DFT results

formula	case	functional	change in the cation's energy on relaxing from the neutral's geometry (the cation is rearranged) [eV]
gaseous GaCpCl2	name: dichloro(cyclopentadienyl)gallium	ωB97M-V//ωB97X-D3(BJ)	-0.73